When monoclinic ordered Sc₀.₅Al₀.₅N (#12) (+1.6% biaxial strain in the (010) plane) is calculated with DFT (PBEsol), the maximum first-shell bond length around nitrogen is 2.286 Å and the strain along the (010) plane normal is -0.623 %. When YSc2N3 (Cmcm) is calculated with DFT (PBE), the maximum first-shell bond length around nitrogen is 2.379 Å. When ScBN2 (C2/m) (-1.2% biaxial strain in the (001) plane) is calculated with DFT (PBE), the maximum first-shell bond length around nitrogen is 1.547 Å and the strain along the (001) plane normal is 1.349 %. We ran DFT (PBE) on monoclinic Al₂InScN₄ (#6) (+1.2% uniaxial strain along [010]) and found that its maximum first-shell bond length around nitrogen is 2.199 Å and its average transverse strain is -0.347 %. We ran DFT (r2SCAN) on monoclinic Ta₈CN₇ (#6) (+3% uniaxial strain along [100]) and found that its maximum first-shell bond length around nitrogen is 2.152 Å and its average transverse strain is -0.976 %. When monoclinic Al₃B₅N₈ (#6) (at 2 GPa) is calculated with PBE+D3(BJ), the maximum first-shell bond length around nitrogen is 1.601 Å and the change in cell volume is -4.996 %. When orthorhombic InAlSc₃YN₆ (#25) is calculated with DFT (PBEsol), the maximum first-shell bond length around nitrogen is 2.332 Å. When W6MoN7 (Cm) (+0.5% uniaxial strain along [010]) is calculated with DFT (PBE), the maximum first-shell bond length around nitrogen is 2.250 Å and the average transverse strain is -0.122 %. When monoclinic ScYN₂ (#12) (+1% biaxial strain in the (001) plane) is calculated with DFT (PBEsol), the maximum first-shell bond length around nitrogen is 2.421 Å and the strain along the (001) plane normal is -0.493 %. When orthorhombic AlInYN₃ (#44) is calculated with DFT (r2SCAN), the maximum first-shell bond length around nitrogen is 2.426 Å. We ran DFT (PBEsol) on GeSi2N4 (Pm) (+1.2% biaxial strain in the (001) plane) and found that its maximum first-shell bond length around nitrogen is 1.844 Å and its strain along the (001) plane normal is -0.946 %. We ran DFT (PBEsol) on monoclinic Ga₅InN₆ (#8) (+1% biaxial strain in the (001) plane) and found that its maximum first-shell bond length around nitrogen is 2.135 Å and its strain along the (001) plane normal is -0.801 %. When monoclinic ordered In₀.₅Ga₀.₅N (#8) (-0.75% biaxial strain in the (010) plane) is calculated with DFT (PBEsol), the maximum first-shell bond length around nitrogen is 2.184 Å and the strain along the (010) plane normal is 0.600 %. We ran DFT (r2SCAN) on monoclinic TiZr₆HfN₈ (#10) (-1.5% uniaxial strain along [010]) and found that its maximum first-shell bond length around nitrogen is 2.328 Å and its average transverse strain is 0.395 %. We ran DFT (r2SCAN) on monoclinic Zr₃Si₃N₈ (#5) (at 8 GPa) and found that its maximum first-shell bond length around nitrogen is 1.829 Å and its change in cell volume is -4.147 %. We ran DFT (PBE) on orthorhombic In₂ScYN₄ (#69) (+1.5% uniaxial strain along [010]) and found that its maximum first-shell bond length around nitrogen is 2.539 Å and its average transverse strain is -0.402 %. When orthorhombic MoNb₃N₄ (#25) is calculated with DFT (r2SCAN), the maximum first-shell bond length around nitrogen is 2.234 Å. When monoclinic Al₂Ga₂N₃Sb (#6) (-1.5% biaxial strain in the (001) plane) is calculated with DFT (r2SCAN), the maximum first-shell bond length around nitrogen is 1.962 Å. We ran DFT (PBEsol) on monoclinic Al₃In₂NP₄ (#8) (-1% biaxial strain in the (010) plane) and found that its maximum first-shell bond length around nitrogen is 2.196 Å and its strain along the (010) plane normal is 0.699 %. We ran DFT (PBEsol) on monoclinic SnGeSi₄N₈ (#6) (+1.5% uniaxial strain along [001]) and found that its maximum first-shell bond length around nitrogen is 2.003 Å and its average transverse strain is -0.367 %. We ran DFT (PBEsol) on orthorhombic ordered Ga₀.₅Al₀.₅N (#31) (at 6 GPa) and found that its maximum first-shell bond length around nitrogen is 1.936 Å and its change in cell volume is -2.846 %. We ran DFT (PBEsol) on monoclinic NbScLi₄N₄ (#10) (-1% uniaxial strain along [100]) and found that its maximum first-shell bond length around nitrogen is 2.218 Å and its average transverse strain is 0.137 %. We ran DFT (PBEsol) on Ti4CN3 (C2/m) (-1.2% biaxial strain in the (001) plane) and found that its maximum first-shell bond length around nitrogen is 2.132 Å and its strain along the (001) plane normal is 0.657 %. When Nb2Ti2CN3 (Cmmm) (-2.25% uniaxial strain along [001]) is calculated with DFT (PBEsol), the maximum first-shell bond length around nitrogen is 2.236 Å and the average transverse strain is 0.696 %. When Ti7NbN8 (C2/m) (-2% uniaxial strain along [100]) is calculated with DFT (PBEsol), the maximum first-shell bond length around nitrogen is 2.159 Å and the average transverse strain is 0.578 %. When monoclinic InSc₃Y₄N₈ (#10) (-1% uniaxial strain along [001]) is calculated with DFT (PBEsol), the maximum first-shell bond length around nitrogen is 2.424 Å and the average transverse strain is 0.210 %. We ran DFT (PBE) on orthorhombic ZrHf₄C₂N₃ (#44) (+1.5% biaxial strain in the (001) plane) and found that its maximum first-shell bond length around nitrogen is 2.339 Å and its strain along the (001) plane normal is -0.800 %. We ran DFT (PBE) on HfZr2CN2 (C2) (+2.4% uniaxial strain along [010]) and found that its maximum first-shell bond length around nitrogen is 2.388 Å and its average transverse strain is -0.535 %. When monoclinic Mo₃TiN₄ (#10) (-2.4% biaxial strain in the (100) plane) is calculated with DFT (r2SCAN), the maximum first-shell bond length around nitrogen is 2.183 Å and the strain along the (100) plane normal is 1.955 %. When orthorhombic InScYN₃ (#44) is calculated with DFT (PBEsol), the maximum first-shell bond length around nitrogen is 2.430 Å. When orthorhombic GaBN₂ (#25) (at 3 GPa) is calculated with r²SCAN+rVV10, the maximum first-shell bond length around nitrogen is 1.550 Å and the change in cell volume is -5.929 %. When monoclinic InSc₃YN₅ (#8) (+2% biaxial strain in the (010) plane) is calculated with DFT (PBEsol), the maximum first-shell bond length around nitrogen is 2.515 Å and the strain along the (010) plane normal is -0.938 %.